Calculated properties

Ga3Bi [P63/mmc] / PBEsol+D3(BJ) (remark: doubtful) / electronic density of states near the Fermi level (within about 0.2 eV) 0.360 states/eV per atom
(110) tetragonal Mg5IrPd4 surface [P4/mmm], t_film = 9.0 Å / r2SCAN (remark: doubtful) / electronic density of states near the Fermi level (within about 0.2 eV) 0.412 states/eV per atom
(10-10) hexagonal La3Pt2In3 surface [P-62m], t_film = 13.5 Å / optPBE-vdW / electronic density of states near the Fermi level (within about 0.2 eV) 0.743 states/eV per atom
Sr4Ca3, thin (110)-oriented layer, parent-cubic {110} orientation, thickness of about 10 Å, with replacement of the outermost calcium by barium / vdW-DF-cx / electronic density of states near the Fermi level (within about 0.2 eV) 0.975 states/eV per atom
(10-10) trigonal TiMo2 surface [P-3m1], t_film = 7.6 Å / HSE06 / electronic density of states near the Fermi level (within about 0.2 eV) 0.710 states/eV per atom
(11-20) rhombohedral Mo2AlC surface [R3m], t_film = 6.0 Å / LDA / electronic density of states near the Fermi level (within about 0.2 eV) 0.885 states/eV per atom
(110) tetragonal Ni3Fe surface [P4/mmm], t_film = 5.2 Å / HSE06 / electronic density of states near the Fermi level (within about 0.2 eV) 0.260 states/eV per atom / spin polarisation of the electronic states near the Fermi level -9.81 % / max. atomic spin moment m_s 3.408 Bohr magnetons
tetragonal Co3Cu4 [I4mm] / PBEsol / electronic density of states near the Fermi level (within about 0.2 eV) 0.878 states/eV per atom / spin polarisation of the electronic states near the Fermi level -62.28 % / max. atomic spin moment m_s 1.637 Bohr magnetons
(110) orthorhombic V2AuS4 surface [Imm2], t_film = 6.1 Å / r2SCAN+SOC / electronic density of states near the Fermi level (within about 0.2 eV) 0.279 states/eV per atom
SrLaCu2As2 [P-3m1], (11-20) surface, 8.3 Å film / SG4 (remark: doubtful: the average over energy may be far from the value at the Fermi level itself, and can even change the other way) / electronic density of states near the Fermi level (within about 0.2 eV) 0.383 states/eV per atom
(110) tetragonal TiPd surface [P4/mmm], t_film = 3.9 Å / HISS / electronic density of states near the Fermi level (within about 0.2 eV) 0.568 states/eV per atom
LaN2 [C2/c], (010) surface, 6.1 Å film / HSE06 / electronic density of states near the Fermi level (within about 0.2 eV) 0.170 states/eV per atom
(100) tetragonal TiNi8 surface [I4/mmm], t_film = 7.4 Å / r2SCAN / electronic density of states near the Fermi level (within about 0.2 eV) 0.991 states/eV per atom / spin polarisation of the electronic states near the Fermi level -62.04 % / max. atomic spin moment m_s 0.960 Bohr magnetons
(100) tetragonal PtZn3 surface [I4/mmm], t_film = 3.7 Å / PBEsol (remark: doubtful) / electronic density of states near the Fermi level (within about 0.2 eV) 0.360 states/eV per atom
(110) cubic TaW2Mo surface [Fm-3m], t_film = 9.0 Å / AM05 (remark: doubtful) / electronic density of states near the Fermi level (within about 0.2 eV) 0.687 states/eV per atom
Fe6Co, thin (11-20)-oriented layer, parent-cubic {321} orientation, thickness of about 10 Å, with replacement of the outermost iron by ruthenium / LDA / electronic density of states near the Fermi level (within about 0.2 eV) 1.303 states/eV per atom / spin polarisation of the electronic states near the Fermi level 1.48 % / max. atomic spin moment m_s 2.638 Bohr magnetons
tetragonal Fe8Si [I4/mmm] / vdW-DF-cx / electronic density of states near the Fermi level (within about 0.2 eV) 1.335 states/eV per atom / spin polarisation of the electronic states near the Fermi level 5.23 % / max. atomic spin moment m_s 0.838 Bohr magnetons
(001) tetragonal Zr4NbC4 surface [I4/m], t_film = 9.3 Å / HSE06 / electronic density of states near the Fermi level (within about 0.2 eV) 0.341 states/eV per atom
tetragonal Pd4Ag3Ga [I4/mmm] / r2SCAN / electronic density of states near the Fermi level (within about 0.2 eV) 0.237 states/eV per atom
rhombohedral titanium(IV) selenide [R-3m], 2D slab, 1-layer / optB88-vdW / electronic density of states near the Fermi level (within about 0.2 eV) 0.327 states/eV per atom
(100) tetragonal SrMg2PtIn surface [I4mm], t_film = 6.6 Å / SOGGA / electronic density of states near the Fermi level (within about 0.2 eV) 0.592 states/eV per atom
(10-10) hexagonal Sc3Zn4Si2 surface [P-62m], t_film = 16.7 Å / r2SCAN / electronic density of states near the Fermi level (within about 0.2 eV) 0.342 states/eV per atom
(110) orthorhombic Pd5Ag3 surface [Fmmm], t_film = 11.4 Å / r2SCAN+SOC / electronic density of states near the Fermi level (within about 0.2 eV) 0.734 states/eV per atom
Co3Pt2Al, thin (110)-oriented layer, thickness ≈ 8 Å, indexed as {110} in the underlying tetragonal cell, Ti substituted for the outermost Al / SOGGA / electronic density of states near the Fermi level (within about 0.2 eV) 1.284 states/eV per atom / spin polarisation of the electronic states near the Fermi level -53.50 % / max. atomic spin moment m_s 2.020 Bohr magnetons
AgBrCl [Cm], sheet, 3 layers / rVV10 / electronic density of states near the Fermi level (within about 0.2 eV) 0.798 states/eV per atom
(11-20) hexagonal BaPdP surface [P-6m2], t_film = 6.2 Å / r2SCAN / electronic density of states near the Fermi level (within about 0.2 eV) 0.871 states/eV per atom
(10-10) hexagonal Ca3NiIn3Ge2 surface [P-62m], t_film = 18.9 Å / LDA / electronic density of states near the Fermi level (within about 0.2 eV) 0.482 states/eV per atom
(110) tetragonal MnCo2Al3 surface [P4/mmm], t_film = 6.0 Å / HSE12s / electronic density of states near the Fermi level (within about 0.2 eV) 0.291 states/eV per atom / spin polarisation of the electronic states near the Fermi level -27.68 % / max. atomic spin moment m_s 4.166 Bohr magnetons
monoclinic Co2AgCu2Al5 [Cm] / r2SCAN / electronic density of states near the Fermi level (within about 0.2 eV) 0.357 states/eV per atom
(100) tetragonal Ag4Zn5 surface [I4/mmm], t_film = 12.4 Å / OFR2 / electronic density of states near the Fermi level (within about 0.2 eV) 0.288 states/eV per atom
(100) tetragonal scandium nickel borocarbide surface [I4/mmm], t_film = 10.0 Å / r2SCAN / electronic density of states near the Fermi level (within about 0.2 eV) 0.475 states/eV per atom
(0001) trigonal Co2Ga2Sn surface [P-3m1], t_film = 14.6 Å / r2SCAN / electronic density of states near the Fermi level (within about 0.2 eV) 0.742 states/eV per atom